Calculated properties

alpha-SnO, H$_{i}$–Na$_{Sn}$ complex, charge 0, C1 symmetry, local vibrational mode: the 2nd highest of 3, a bend or wag of H across its bond to O
functional: r²SCAN
KE(defect H)/KE(mode): 0.96
fraction of the mode's kinetic energy on one O atom 0.98 Å from the defect H atom: 0.03
tilt of the defect H atom's oscillation direction away from the c-axis: 73 deg

rutile TiO$_{2}$ (P4$_{2}$/mnm, #136), Tc$_{Ti}$ center, M$_{tot}$ = 0 μ_B at q = +3, M$_{tot}$ = 1 μ_B at q = +2
functional: DD-r2SCAN
remark: depends on the cell's size; such barriers missed their lab check, and real ones can be far lower
ΔE$_{b}$ for electron capture, q = +3 (classical, from potential energy curves along the configuration coordinate): 0.66 eV
Marcus activation energy for electron capture by the defect in charge state +3: 0.66 eV